Computed values

Calculations on a substitutional nitrogen impurity (N_O) in low-density (4.75 g cm⁻³) amorphous InGaZnO₄ (O site originally coordinated by Ga (1.82 Å) and two In (2.15, 2.16 Å), EF at the CBM, referenced to ½N₂ and ½O₂) with DD-PBE0 (remark: a learned potential made the glass; not checked against measurements, and a related check on crystals missed; one site in one model) yield a formation energy of the defect in the +1 charge state of 7.16 eV and a formation energy of the defect in the -1 charge state of 3.27 eV.